DFT results

The (110) surface plane of Ti2NiAu (space group P4mm, #99) (slab thickness = 8.9 Å) was studied in BEEF-vdW, where its electron work function equals 4.54 eV.
The (10-10) surface of SrAgIn (space group P-62m) (13.5 Å film) was studied in HSE06, where its electron work function equals 2.57 eV.
Within vdW-DF, the (110) surface of La2CoPtGe4 (space group Amm2) (7.6 Å film) is found to have an electron work function of 3.48 eV.
The (010) surface of Au2Ag3 (space group Immm) (6.1 Å film) was studied in PBEsol, where its electron work function equals 4.71 eV.
Within WC, the (110) surface of Mn2NiAl3 (space group P4/mmm) (7.8 Å film) is found to have an electron work function of 4.42 eV.
Within HSE12s, the (110) surface plane of Hf2Pt3Pd (space group P4mm, #99) (slab thickness = 9.7 Å) is found to have an electron work function of 4.31 eV.
Within WC, the (311) surface plane of IrSn2 (space group Fm-3m, #225) (slab thickness = 9.6 Å) is found to have an electron work function of 4.59 eV.
Within r2SCAN+rVV10, the (11-20) surface of MoMnGaC (space group P-3m1) (7.4 Å film) is found to have an electron work function of 4.15 eV.